Calculations on a (001) slab of strontium phosphide Sr2P [Fd-3m, no. 227] (9.3 Å film) with PBEsol yield a work function of 2.70 eV.
Calculations on the (001) surface of Pd4Au [Immm] (6.9 Å film) with r2SCAN yield a work function of 4.83 eV.